crystal	symmetry	functional	static k value
tetragonal Na2GaBO4	I-4	GGA-PBEsol	9
rhombohedral LaSc2AlO6	R3	GGA-PBEsol	23